First-principles data

| Crystal | Symmetry | Theory | Result |
|---|---|---|---|
| rhombohedral CaThN₂ | R3̄m | DFT-r2SCAN | shear modulus 74 GPa; Young's modulus (Y) 186 GPa |
| triclinic In(TeO₄)(OH) | P1̄ | DFT-r2SCAN | net magnetic moment μ 0.00 Bohr magnetons per atom |
| L12 TiIr₃ | - | r2SCAN, from the Fermi surface | mean plasma frequency 5.88 eV |
| tetragonal Cs₈PdI₆ | I4/mmm | r2SCAN+rVV10 | net magnetic moment μ 0.00 Bohr magnetons per atom |